First-principles data

formula & space group & functional & volume [Å³/atom] \\
\hline
monoclinic CuAgSiSe$_{3}$ & P2$_{1}$ & r²SCAN+D4 & 22.3 \\
tetragonal Ta-Co-Rh compound TaCoRh$_{2}$ & P4/mmm & BEEF-vdW & 14.1 \\